Calculated properties

[HSE06] IrPt (space group P4/nmm), Rh substituting for Ir, 1 in 16 (remark: doubtful: the average over energy may be far from the value at the Fermi level itself, and can even change the other way): D(E) averaged from about 0.4 eV below to about 0.4 eV above E_F = 0.798 states/eV per atom